Within DFT (r2SCAN), Mg2TiO3 (space group R3m) is found to have an atomic volume of 9.4 Å³/atom.
Within DFT (r2SCAN), Rh5Si3 (space group Pbam) is found to have a magnetic moment of 0.00 μ_B/atom.